{"formula": "orthorhombic Zr₃N₂O₃", "sg": "#36", "xc": "HSE06@PBE", "calculated largest E_g near the Fermi energy [eV]": 4.244, "calculated highest occupied to lowest unoccupied eigenvalue gap [eV]": 4.244}
{"formula": "orthorhombic PdSeS", "sg": "#29", "case": "(100) face, 11.4 Å slab", "lab value": "bulk PdSeS (PdS2 type): band gap 0.65 eV", "xc": "HSE03", "calculated electronic band gap [eV]": 0.00}
{"formula": "ZrSn3Se8", "sg": "P-3m1", "xc": "PET-OMat-S+D3(BJ) (machine-learned potential)", "Hill-averaged shear modulus G_H [GPa]": 16.76, "VRH-averaged elastic modulus E [GPa]": 43.52, "single-crystal elastic constant C11 [GPa]": 99.09, "single-crystal elastic constant C12 [GPa]": 38.26, "single-crystal elastic constant C13 [GPa]": 20.31, "single-crystal elastic constant C33 [GPa]": 30.67}
{"formula": "MgCd2C3N6", "sg": "C2/m", "xc": "mBJ", "hole effective mass (harmonic mean over directions) [m0]": 1.019}
{"formula": "C54 titanium disilicide", "xc": "DFT (LDA)", "electronic density of states near the Fermi level (within about 0.2 eV) [states/eV per atom]": 0.353}
{"formula": "TiAl₂", "case": "slab cut parallel to the (001) plane, ~12 Å thick, outermost Al replaced by Si", "xc": "DFT-PBE", "calculated electronic band gap [eV]": 0.00}
{"formula": "Ge3Si3N8", "sg": "Imm2", "case": "B substituting for Ge (6-fold site), 1 in 6", "xc": "mBJ", "cell spin magnetic moment [μ_B]": 1, "maximum site-projected spin moment [μ_B]": 0.250}
{"formula": "orthorhombic CoFe", "sg": "#65", "case": "(100) face, 8.3 Å slab", "xc": "DFT-PBEsol", "near-E_F spin polarization [%]": -64.57, "maximum site-projected spin moment [μ_B]": 2.865}
{"formula": "ilmenite-type zinc metatitanate", "sg": "#148", "case": "(0001) face, 9.2 Å slab", "xc": "PBE+U", "E_vac − E_CBM [eV]": 2.64}
{"formula": "infinite-layer CaCuO₂", "case": "Ag-for-Cu substitution, 25% Ag doping", "xc": "DFT-PBEsol", "electronic density of states near the Fermi level (within about 0.4 eV) [states/eV per atom]": 0.186}
{"formula": "orthorhombic ordered Sn₀.₅Si₀.₅O₂", "sg": "#65", "case": "(010) face, 9.7 Å slab", "xc": "SevenNet-0+D3(BJ) (machine-learned potential)", "γ_surf [J m-2]": 1.53}
{"formula": "CoNiGe2", "sg": "Pmc21", "case": "(010) surface, 11.9 Å film", "xc": "DFT (LDA)", "remark": "doubtful: it includes the strain energy of another functional's geometry", "γ_surf [J m-2]": 2.15}
{"formula": "Ga7AlP6Sb2", "sg": "Pm", "case": "neutral Ga-on-Sb antisite (next to 2 Al and 2 Ga), 32-atom cell", "xc": "DFT-PBEsol", "mean outward relaxation of the nearest neighbours around the defect [angstrom]": -0.155, "maximum displacement of a host atom from its unrelaxed position [angstrom]": 0.213}
{"formula": "trigonal ordered WSe₀.₅Te₁.₅", "sg": "#156", "case": "neutral W vacancy (next to 3 Se and 3 Te), vs. pure elements, 24 atoms/cell", "xc": "rev-vdW-DF2", "formation enthalpy [eV]": 2.97}
{"formula": "rhombohedral GaAlAsSb", "sg": "#160", "xc": "SevenNet-0 (machine-learned potential)", "B_0 [GPa]": 49}
{"formula": "monoclinic CoNiGeSi", "sg": "#11", "case": "(001) face, 5.8 Å slab", "xc": "DFT-PBEsol", "electronic density of states near the Fermi level (within about 0.2 eV) [states/eV per atom]": 0.566}
{"formula": "trigonal K₂PdC₂", "sg": "#164", "case": "neutral C vacancy, vs. pure elements, 30 atoms/cell", "xc": "MS2", "remark": "doubtful: it includes the strain energy of another functional's geometry", "formation enthalpy [eV]": 3.29}
{"formula": "orthorhombic MgSn₅O₆", "sg": "#25", "case": "isolated sheet, 2 layers thick", "xc": "PBEsol+D3(BJ)", "calculated minimum vertical band gap [eV]": 1.592}
{"formula": "monoclinic ordered Sc₀.₆Al₀.₄N", "sg": "#12", "case": "Y-for-Sc substitution (site 2 of 2), 1/9 substitution", "xc": "HSEsol", "calculated largest E_g near the Fermi energy [eV]": 1.602, "calculated highest occupied to lowest unoccupied eigenvalue gap [eV]": 1.602}
{"formula": "trigonal ordered HfTe₀.₅Se₁.₅", "sg": "#164", "case": "isolated sheet, 2 layers thick", "xc": "PBE+D3(BJ)", "energy of cleavage [J m-2]": 0.45}
{"formula": "rhombohedral Ti₄C₃N", "sg": "#166", "case": "neutral C vacancy (site 2 of 2), vs. pure elements, 32 atoms/cell", "xc": "DFT-PBE", "formation enthalpy [eV]": 1.01}
{"formula": "tetragonal Cs₂CdF₄", "sg": "#139", "case": "(001) face, 14.9 Å slab", "xc": "MACE-MPA-0+D3(BJ) (machine-learned potential)", "γ_surf [J m-2]": 0.28}
{"formula": "monoclinic HfSnO₄", "sg": "#14", "case": "(001) face, 8.0 Å slab", "xc": "DFT-r2SCAN", "E_vac − E_CBM [eV]": 3.87}
{"formula": "tetragonal Fe₂CoNi", "sg": "#123", "case": "(110) face, 8.1 Å slab", "xc": "DFT-r2SCAN", "remark": "doubtful: it includes the strain energy of another functional's geometry", "γ_surf [J m-2]": 2.01}
{"formula": "trigonal ordered Cd₀.₅Hg₀.₅Se", "sg": "#156", "case": "(112̄0) face, 6.6 Å slab", "xc": "PET-OMat-S (machine-learned potential)", "γ_surf [J m-2]": 0.18}
{"formula": "trigonal ordered In₀.₅Ga₀.₅Se", "sg": "#164", "case": "isolated sheet, 2 layers thick", "xc": "DFT (LDA)", "VBM depth below vacuum [eV]": 5.90}
{"formula": "tetragonal NiCuAl₂", "sg": "#123", "xc": "PET-OMat-S (machine-learned potential)", "single-crystal elastic constant C44 [GPa]": 100.3, "Poisson's ratio ν_H in the Hill approximation": 0.321, "v_L (polycrystal) [km s⁻¹]": 6.030, "v_t (polycrystal) [km s⁻¹]": 3.098, "Debye temperature from elastic constants [K]": 444.1}
{"formula": "CdZnSn2O6", "sg": "R3", "xc": "DFT-PBE", "remark": "doubtful", "hole effective mass (harmonic mean over directions) [m0]": 2.694}
{"formula": "Se", "sg": "P3121", "case": "I substituting for Se, 1 in 27", "xc": "PBE+D3", "remark": "doubtful: it includes the strain energy of another functional's geometry", "substitution energy [eV]": 0.71}
{"formula": "rhombohedral PbCdSSe", "sg": "#160", "case": "(112̄0) face, 4.2 Å slab", "xc": "r2SCAN+rVV10", "VBM depth below vacuum [eV]": 5.31}
{"formula": "pyrite-type magnesium ditelluride", "xc": "DFT-PBE", "average electron effective mass [m0]": 0.49}
{"formula": "trigonal magnesium germanium nitride (MgGeN₂)", "sg": "#156", "case": "(112̄0) face, 9.6 Å slab", "xc": "DFT-r2SCAN", "VBM depth below vacuum [eV]": 5.01}